{"compound": "SrYLuF₈", "space_group": "#15", "method": "SOGGA11", "remark": "doubtful: it includes the strain energy of another functional's geometry", "total-energy difference E − E(ordered C2) [meV atom⁻¹]": -0.038}
{"compound": "TiFe₄Ir", "space_group": "#216", "method": "GGA-PBEsol", "elastic stiffness c44 [GPa]": 134.5, "highest spin moment of any atom [μB]": 1.691, "MAE (positive for easy axis) [meV atom⁻¹]": 0.000, "magnetocrystalline anisotropy energy density (positive for an easy axis) [MJ/m³]": 0.000, "orbital magnetic moment of the most magnetic element [μB]": 0.082, "Hill-averaged Poisson ratio": 0.281}
{"compound": "Cu₃Ni₃Cd₂", "space_group": "#47", "method": "GGA-PBEsol", "cell volume per atom [Å^3/atom]": 12.7}
{"compound": "TaCoNiGa", "space_group": "#111", "method": "GGA-PBEsol", "ΔEf [eV per atom]": -0.36}